{"compound": "zinc-blende InP", "space_group": "F-43m", "system": "Hf migration by the vacancy mechanism, path: the lowest for long-range travel, on In's site, paired with a vacancy of In, charge -2", "method": "HSE06 hybrid DFT", "migration barrier [eV]": 1.65}
{"compound": "3C-GaP", "system": "diffusion of interstitial Be, path: the lowest for long-range travel, charge +2", "method": "HSE06 hybrid DFT", "remark": "not checked against measurements", "migration barrier [eV]": 0.99, "migration volume (positive if pressure raises the barrier) [Å³]": -1.0, "slope of the migration barrier with tensile biaxial strain in the (001) plane (minimum over orientations) [meV/%]": -1, "slope of the migration barrier with tensile biaxial strain in the (001) plane (maximum over orientations) [meV/%]": 10, "slope of the migration barrier with tensile strain under uniaxial stress along [110] (minimum over orientations) [meV/%]": -19, "slope of the migration barrier with tensile strain under uniaxial stress along [110] (maximum over orientations) [meV/%]": 22}
{"compound": "MoSi2", "space_group": "I4/mmm", "system": "Cr migration by the vacancy mechanism, on Mo's site, paired with a vacancy of Mo", "method": "optB86b-vdW on r2SCAN geometries", "remark": "not checked against measurements; an upper bound; activation energies built on it missed their lab check", "migration barrier (within the (001) plane) [eV]": 5.92, "upper bound on the migration barrier (in all three dimensions) [eV]": 7.78, "top of the highest hop in which the guest moves (above the lowest guest-vacancy pair) [eV]": 5.28}
{"compound": "PtAl2", "space_group": "Fm-3m", "system": "Re diffusion by exchange with a vacancy, on the Al sublattice, in a pair with one Al vacancy", "method": "RPBE on r2SCAN geometries", "remark": "not checked against measurements; a structure wasn't relaxed in its final electronic state; activation energies built on it missed their lab check", "migration barrier (in all three dimensions) [eV]": 2.14, "top of the highest hop in which the guest moves (above the lowest guest-vacancy pair) [eV]": 2.14}